Simulation summary

SrLa5Zn4 (P4/mmm) | DFT (r2SCAN) | nearest neighbours (La–Zn) 3.18 Å | nearest neighbours (Sr–Sr) 3.81 Å
BaSrLuBiO6 (Pc) | DFT (r2SCAN) | nearest neighbours (Bi–O) 2.10 Å | nearest neighbours (Lu–O) 2.18 Å | nearest neighbours (Sr–O) 2.58 Å | nearest neighbours (Ba–O) 2.67 Å
AgFe2S3 (P21/c) | DFT (r2SCAN) | nearest neighbours (Fe–S) 2.23 Å | nearest neighbours (Ag–S) 2.50 Å
SrMnCuGe2 (I-4m2) | DFT (r2SCAN) | nearest neighbours (Cu–Ge) 2.52 Å | nearest neighbours (Mn–Ge) 2.52 Å | nearest neighbours (Sr–Ge) 3.30 Å
Mg2TiTaN4 (P2/m) | DFT (r2SCAN) | nearest neighbours (Ta–N) 2.11 Å | nearest neighbours (Ti–N) 2.12 Å | nearest neighbours (Mg–N) 2.19 Å
Hf2Ti2Al3 (P6/mmm) | DFT (r2SCAN) | nearest neighbours (Ti–Ti) 2.41 Å | nearest neighbours (Al–Al) 2.62 Å | nearest neighbours (Hf–Al) 2.99 Å
TiPdB (Cmcm) | DFT (r2SCAN) | nearest neighbours (B–B) 1.75 Å | nearest neighbours (Ti–B) 2.34 Å | nearest neighbours (Pd–B) 2.36 Å
TiCuSn4 (P4/mcc) | DFT (r2SCAN) | nearest neighbours (Cu–Cu) 2.76 Å | nearest neighbours (Ti–Ti) 2.76 Å | nearest neighbours (Cu–Sn) 2.88 Å